Calculated properties

## Ge4Si3C in R3m, no. 160, +1.5% (11-20) biaxial strain
r²SCAN results
c-axis lattice parameter: 37.51 Å
theoretical density: 4.137 g cm⁻³
average nearest-neighbor distance ⟨d_NN⟩: 2.228 Å
smallest first-neighbour distance of germanium: 2.251 Å
maximum distance from Ge to its first-shell neighbors: 2.487 Å
lattice strain perpendicular to the (11-20) planes: -0.751 %

## Ag2CuF4 in Cmce, no. 64, +1% (001) biaxial strain
r²SCAN results
remark: doubtful
lattice parameter b: 7.789 Å
c-axis lattice parameter: 5.968 Å
maximum distance from Ag to its first-shell neighbors: 2.512 Å
lattice strain perpendicular to the (001) planes: -1.585 %

## InGaS2 in P3m1, on the lattice of InGaSe2
LDA results
hole effective mass m_h* harmonically averaged over directions: 0.383 m0

## Mg2Cd3SeSTe3 in C2221, no. 20
HSE06 results
computed direct gap E_g,dir: 2.032 eV